Cd₃Zn₂TeSe₄ in Cm | GAM | energy of mixing from Cd3Zn2Se5 and Cd3Zn2Te5 in the Cm structure 12.90 meV/atom